With hybrid DFT (HSE06), we obtain for gallium replacing germanium in chalcopyrite MgGeAs2 (1 in 8) (remark: doubtful: it includes the strain energy of another functional's geometry) a substitution energy E_sub of 0.4 eV.
With r2SCAN+D3(BJ), we obtain for Cl substituting for S in LaCu2Bi2S2O4 (C2/m) (1 in 8) a substitution energy E_sub of -1.1 eV.
Calculations on antimony replacing molybdenum in hexagonal MoAl5 (P6322, #182) (1 in 8) with DFT (r2SCAN) yield a substitution energy E_sub of 4.6 eV.
Calculations on manganese replacing indium in TlSe-type In0.5Ga0.5Te (1 in 8) with MACE-MPA-0 (machine-learned potential) (remark: doubtful: the cell's symmetry or starting geometry may have kept it from a lower structure) yield a substitution energy E_sub of 1.5 eV.
With hybrid DFT (HSE06), we obtain for phosphorus replacing oxygen (site 2 of 2) in orthorhombic K3YB2O6 (Pnnm, #58) (1 in 24) a substitution energy E_sub of 6.3 eV.
With DFT (LDA), we obtain for lutetium replacing titanium in L12 TiPt3 (1 in 8) (remark: doubtful: it includes the strain energy of another functional's geometry) a substitution energy E_sub of -1.0 eV.
With DFT (r2SCAN), we obtain for Pd substituting for Pt in Hf5Co2Pt (Fmmm) (1 in 4) a substitution energy E_sub of 1.2 eV.
With r2SCAN+SOC, we obtain for selenium replacing sulfur (site 2 of 5) in triclinic In2SnS5 (P1, #1) (1 in 20) (remark: doubtful: it includes the strain energy of another functional's geometry) a substitution energy E_sub of 0.1 eV.
Calculations on tin replacing aluminum (next to 3 Ni and 3 Pd) in trigonal Zr2PdNi3Al2 (P3m1, #156) (1 in 8) with MS0 (remark: doubtful: it includes the strain energy of another functional's geometry) yield a substitution energy E_sub of 0.4 eV.
Calculations on chromium replacing silicon in full-Heusler MnFe2Si (1 in 8) with PET-OMat-S (machine-learned potential) yield a substitution energy E_sub of 2.2 eV.
With hybrid DFT (HSE06), we obtain for antimony replacing silicon in orthorhombic MgCu2SiS4 (Pmn21, #31) (1 in 4) a substitution energy E_sub of 2.9 eV.
Calculations on nickel replacing mercury in β-HgS (F-43m, #216) (1 in 16) with hybrid DFT (HSE06) (remark: doubtful: it includes the strain energy of another functional's geometry) yield a substitution energy E_sub of 0.1 eV.
Calculations on phosphorus replacing oxygen in trigonal Zr6NO (P-31c, #163) (1 in 4) with r2SCAN+D3(BJ)-ATM yield a substitution energy E_sub of 3.8 eV.
With SevenNet-0 (machine-learned potential), we obtain for carbon replacing nitrogen in rhombohedral ordered Hf0.5Ti0.5N (R-3m, #166) (1 in 14) a substitution energy E_sub of 1.5 eV.
Calculations on chlorine replacing carbon in cubic Cr23C6 (Fm-3m, #225) (1 in 6) with TM (remark: doubtful: it includes the strain energy of another functional's geometry) yield a substitution energy E_sub of 3.6 eV.
Calculations on Ge substituting for Sb in Al3PAsSb (P3m1) (under +2.4% of biaxial strain in the (0001) plane (on the ordered crystal's own axes), 1 in 4) with PET-OMat-S (machine-learned potential) yield a substitution energy E_sub of 0.6 eV.
With LAK, we obtain for As substituting for O in MgAl2O4 (I41/amd) (1 in 16) (remark: doubtful: it includes the strain energy of another functional's geometry) a substitution energy E_sub of 10.7 eV.
With hybrid DFT (HSE06), we obtain for antimony replacing silicon (6-fold site) in trigonal Zr2Ni12Si7 (P-3, #147) (1 in 14) a substitution energy E_sub of 1.0 eV.
Calculations on N substituting for O (site 2 of 3) in TeO2 (Ima2) (1 in 32) with DFT (r2SCAN) (remark: doubtful: it includes the strain energy of another functional's geometry) yield a substitution energy E_sub of 4.5 eV.
Calculations on sulfur replacing oxygen (site 1 of 4) in monoclinic KLa2TaO6 (C2/m, #12) (1 in 24) with DFT (r2SCAN) yield a substitution energy E_sub of 4.1 eV.
With r2SCAN+D3(BJ), we obtain for carbon replacing nitrogen (site 1 of 9) in triclinic BiN9 (P-1, #2) (1 in 36) a substitution energy E_sub of 2.2 eV.
With DFT (LDA), we obtain for iridium replacing tellurium (3-fold site) in tetragonal Ga2Te5 (I4/m, #87) (1 in 20) (remark: doubtful: it includes the strain energy of another functional's geometry) a substitution energy E_sub of 2.1 eV.
Calculations on Hf substituting for Ti (site 1 of 3) in Ti4Ni3 (R-3) (1 in 16) with r2SCAN+rVV10 yield a substitution energy E_sub of 0.7 eV.
With DFT-PBEsol, we obtain for zinc replacing aluminum (next to 6 Al, 3 Cu and 3 W) in trigonal ordered W0.5Mo0.5CuAl4 (P312, #149) (1 in 24) a substitution energy E_sub of 0.5 eV.
Calculations on palladium replacing gold (site 1 of 3) in tetragonal La2Au4Al3Si (P-4m2, #115) (1 in 16) with DFT-PBEsol yield a substitution energy E_sub of -0.2 eV.
With DFT-PBEsol, we obtain for manganese replacing nickel in orthorhombic ZrNiInSe3 (Cmcm, #63) (1 in 6) a substitution energy E_sub of 0.1 eV.
With rVV10, we obtain for bismuth replacing tin in orthorhombic PbSnS3 (Pnma, #62) (1 in 8) a substitution energy E_sub of 1.0 eV.
With DFT-PBEsol, we obtain for tellurium replacing antimony (next to 4 In) in monoclinic In5AlP3Sb3 (Cm, #8) (1 in 9) (remark: doubtful) a substitution energy E_sub of -0.2 eV.
Calculations on cobalt replacing rhodium in rhombohedral Mg2RhAl3 (R-3m, #166) (1 in 4) with optB86b-vdW (remark: doubtful: it includes the strain energy of another functional's geometry) yield a substitution energy E_sub of 1.3 eV.
With DFT (LDA), we obtain for silver replacing gallium in 2H-GaAs (1 in 18) (remark: doubtful: it includes the strain energy of another functional's geometry) a substitution energy E_sub of 1.9 eV.
Calculations on lithium replacing iridium in A15 Nb3Ir (1 in 8) with r2SCAN+SOC yield a substitution energy E_sub of 3.7 eV.
With vdW-DF2, we obtain for zinc replacing mercury in tetragonal AgHg2AlSe4 (I-42m, #121) (1 in 8) (remark: doubtful: it includes the strain energy of another functional's geometry) a substitution energy E_sub of -1.5 eV.